Calculated properties

r2SCAN predicts that Zn2SiSe4 in I-42m, No. 121 (remark: signs depend on the cell's orientation) has a SHG coefficient d14 of 24.1 pm/V.